Simulation summary

ωB97M-V//ωB97X-D3(BJ) run on gaseous MoCl2Br3, name: tribromodichloromolybdenum (remark: not checked against measurements) finished: vertical EA = 3.78 eV, adiabatic electron affinity (EA_a) = 4.46 eV, anion vertical detachment energy = 4.55 eV
B2GP-PLYP-D3(BJ)//ωB97X-D3(BJ) run on gaseous InCl2I, name: dichloroiodoindium (remark: not checked against measurements; probably a little low, as the bonds to iodine come out too short) finished: vertical EA = 1.19 eV, anion vertical detachment energy = 3.29 eV